* hexagonal Ca3SbBO3 (P63/mmc): HSE06, intrinsic part, bands filled at 300 K σSH (HSE06) 1 ħ/e S/cm, unconventional spin Hall conductivity (HSE06, spin polarisation along the spin flow) 1 ħ/e S/cm
* chalcopyrite zinc silicon arsenide (I-42d): r2SCAN+rVV10 calculated Kane energy at the minimum direct band gap 0.00 eV
* trigonal Ge2Te3(0001) (P-31m): r2SCAN+rVV10 E_vac − EF 5.1 eV
* rhombohedral bismuth tin telluride Bi2SnTe4 (R-3m): r2SCAN (remark: the doped crystal may be unstable) r2SCAN electron-phonon coupling constant λ at a doping of 0.05 electrons per atom 0.75, α²F-weighted log-average phonon energy from r2SCAN with 0.05 excess electrons per atom 3.4 meV, superconducting critical temperature Tc at an electron doping of 0.05 per atom (anisotropic theory, r2SCAN) 1.8 K, Tc at 0.05 e/atom electron doping (r2SCAN) 1.8 K
* monoclinic barium rhenium nitride BaReN3 (C2/c): r2SCAN formation energy per atom -0.7 eV/atom
* triclinic CuMn2P3O12 (P-1): Boltzmann equation in r2SCAN Wigner coherence term as a fraction of the total lattice thermal conductivity at 300 K (r2SCAN, Boltzmann transport) 55.29 %, average frequency-normalised phonon linewidth at 300 K (Boltzmann transport, r2SCAN) 5.43 %
* hexagonal Ra3CoC3N3 (P63/m): r2SCAN lattice thermal conductivity along the a axis at 300 K from the Boltzmann transport equation with r2SCAN 2.14 W/m·K, component of the lattice thermal conductivity tensor along b at 300 K (DFT-r2SCAN, BTE) 2.14 W/m·K, lattice thermal conductivity κL in the c direction at 300 K from the phonon BTE with the r2SCAN functional 4.07 W/m·K, Λ50 at 300 K (phonon BTE, r2SCAN) 50.8 nm, direction-averaged phonon thermal conductivity of the isotopically pure crystal at 300 K from the Boltzmann transport equation with r2SCAN 2.79 W/m·K, four-phonon contribution to the total scattering rate of heat-carrying phonons at 300 K (BTE, r2SCAN) 15.0 %
* Cr3Si-type AlMo3: r2SCAN phonon-limited resistivity at 300 K along the most conductive direction (r2SCAN, with any spin-orbit correction) 21.40 μΩ cm
* orthorhombic TaW intermetallic (Cmmm): r2SCAN volume 17 A^3/atom
* trigonal calcium digermanide (P-3m1): r2SCAN ρ 4.46 g/cm3, energy relative to the most stable decomposition products 25 meV per atom, atomisation energy per atom 3.82 eV/atom, N(EF) 0.11 per eV per atom
* tetragonal yttrium zirconium nitride Y4ZrN5(310) (I4/m): r2SCAN E_vac − EF 1.8 eV
* orthorhombic tantalum palladium selenide Ta2Pd3Se8 (Pbam): AMSET without the carriers' screening of phonons (r2SCAN's bands fitted to HSE06's, with spin-orbit coupling) electron mobility at 600 K (AMSET) 59 cm2/V·s, (S²σ)_max (n-type, T = 600 K, AMSET) 35.6 μW/(cm K²), AMSET thermopower at n = 10¹⁹ cm⁻³ and T = 600 K -441 μV K⁻¹, ZT at optimal n-type doping (T = 600 K, assumed κL) 1.29, AMSET electron mobility along the second-best axis at 600 K 75 cm2/V·s, electron POP scattering rate at 600 K (undoped crystal) 41.2 per ps